Computed values

## intermetallic RuAl3 (space group P6_3/mmc), (11-20) plane strained biaxially by +1%
r2SCAN meta-GGA results
near-Fermi-level density of states (DOS, window half-width ≈ 0.2 eV): 0.241 states/eV per atom
ΔE vs. the undeformed cell: 2.639 meV/atom
mean in-plane stress σ∥ (positive = tensile): 2.800 GPa

## tungsten molybdenum sulfide WMo2S6, two-dimensional (2D) nanosheet, +1.5% in-plane biaxial strain
HISS results
VBM depth below vacuum: 6.49 eV